{"formula": "Ir", "sg": "Fm-3m", "case": "randomly placed Zn atoms on Ir sites, 5.8 per 100 lattice sites", "xc": "DFT-PBEsol", "typical nearest-neighbour Zn–Zn separation [Å]": 3.44, "typical nearest-neighbor distance from Zn to Ir [Å]": 2.70, "typical nearest-neighbour Ir–Ir separation [Å]": 2.69}